Computed values

C3Ge2Si2Sn3 in Cm, monoclinic
functional: SG4
remark: doubtful
energy of mixing from Sn3Si4C3 and Sn3Ge4C3 in the Cm structure: 21.53 meV/atom